DFT results

* orthorhombic Nb2P (niobium phosphide) in Pmma: r2SCAN+rVV10//rev-vdW-DF2 (remark: not checked against measurements) harmonic formation enthalpy at 298 K relative to solid Nb and black P -0.947 eV/atom
* alpha-MoCl2: RPBE//rev-vdW-DF2 (remark: not checked against measurements) harmonic formation enthalpy at 298 K relative to solid Mo and gaseous Cl2 at 1 bar -0.886 eV/atom
* tetragonal Mo3B2 (molybdenum boride) in P4/mbm: rev-vdW-DF2 (remark: not checked against measurements) ΔfH at T = 298 K within the harmonic approximation -0.398 eV/atom
* trigonal Ti6O (titanium oxide) in P-31c: optB88-vdW//rev-vdW-DF2 (remark: not checked against measurements) harmonic formation enthalpy at 298 K relative to solid Ti and gaseous O2 at 1 bar -0.884 eV/atom
* monoclinic VBr2 (vanadium bromide) in C2/m: rev-vdW-DF2 (remark: not checked against measurements; open d shells are described poorly without a U) harmonic formation enthalpy at 298 K relative to solid V and gaseous Br2 at 1 bar -1.044 eV/atom
* C14 HfAl2 in P6_3/mmc: optB88-vdW//rev-vdW-DF2 ΔfH at T = 298 K within the harmonic approximation -0.429 eV/atom
* CoP2 in P21/c: optB88-vdW//rev-vdW-DF2 (remark: not checked against measurements) harmonic formation enthalpy at 298 K relative to solid Co and black P -0.539 eV/atom
* monoclinic Zr7P4 (zirconium phosphide) in C2/m: rev-vdW-DF2 (remark: not checked against measurements) harmonic formation enthalpy at 298 K relative to solid Zr and black P -1.223 eV/atom
* AlB2-type TiB2 in P6/mmm: rev-vdW-DF2 (remark: not checked against measurements) ΔfH at T = 298 K within the harmonic approximation -1.089 eV/atom
* monoclinic RhI3 (rhodium iodide) in C2/m: RPBE//rev-vdW-DF2 (remark: not checked against measurements) harmonic formation enthalpy at 298 K relative to solid Rh and gaseous I2 at 1 bar -0.235 eV/atom
* B2 ScAl in Pm-3m: r2SCAN+rVV10//rev-vdW-DF2 (remark: counts from a magnetic state of an element, which rev-vdW-DF2 finds nonmagnetic) ΔfH at T = 298 K within the harmonic approximation -0.487 eV/atom
* rhombohedral Pd7P3 (palladium phosphide) in R-3: r2SCAN+rVV10//rev-vdW-DF2 (remark: not checked against measurements; counts from a falsely ferromagnetic state of an element) harmonic formation enthalpy at 298 K relative to solid Pd and black P -0.506 eV/atom
* cubic NbC: r2SCAN+rVV10//rev-vdW-DF2 (remark: not checked against measurements) ΔfH at T = 298 K within the harmonic approximation -0.696 eV/atom
* CoZn13 in C2/m: rev-vdW-DF2 (remark: not checked against measurements) ΔfH at T = 298 K within the harmonic approximation -0.053 eV/atom
* rhombohedral NiBr2 (nickel bromide) in R-3m: r2SCAN+rVV10//rev-vdW-DF2 (remark: not checked against measurements; open d shells are described poorly without a U) harmonic formation enthalpy at 298 K relative to solid Ni and gaseous Br2 at 1 bar -0.912 eV/atom
* orthorhombic Pd3B (palladium boride) in Pnma: rev-vdW-DF2 (remark: not checked against measurements; counts from a falsely ferromagnetic state of an element) ΔfH at T = 298 K within the harmonic approximation -0.269 eV/atom
* monoclinic CuF2 in P21/c: optB88-vdW//rev-vdW-DF2 (remark: not checked against measurements; open d shells are described poorly without a U) harmonic formation enthalpy at 298 K relative to solid Cu and gaseous F2 at 1 bar -1.663 eV/atom
* cubic Sc2C3 (scandium carbide) in I-43d: r2SCAN+rVV10//rev-vdW-DF2 (remark: not checked against measurements; has imaginary modes; counts from a magnetic state of an element, which rev-vdW-DF2 finds nonmagnetic) ΔfH at T = 298 K within the harmonic approximation -0.455 eV/atom
* CdCl2-type CoCl2 in R-3m: rev-vdW-DF2 (remark: not checked against measurements; open d shells are described poorly without a U) harmonic formation enthalpy at 298 K relative to solid Co and gaseous Cl2 at 1 bar -0.695 eV/atom
* tetragonal Mo3P (molybdenum phosphide) in I-42m: r2SCAN+rVV10//rev-vdW-DF2 (remark: not checked against measurements) harmonic formation enthalpy at 298 K relative to solid Mo and black P -0.371 eV/atom
* tetragonal V-Zn compound V4Zn5 in I4/mmm: RPBE//rev-vdW-DF2 (remark: not checked against measurements) ΔfH at T = 298 K within the harmonic approximation -0.042 eV/atom
* orthorhombic Pt-Al compound Pt2Al in Pnma: optB88-vdW//rev-vdW-DF2 ΔfH at T = 298 K within the harmonic approximation -0.867 eV/atom
* monoclinic Ir-Al compound Ir2Al9 in P2_1/c: RPBE//rev-vdW-DF2 ΔfH at T = 298 K within the harmonic approximation -0.509 eV/atom
* AlB2-type NbB2: r2SCAN+rVV10//rev-vdW-DF2 (remark: not checked against measurements) ΔfH at T = 298 K within the harmonic approximation -0.780 eV/atom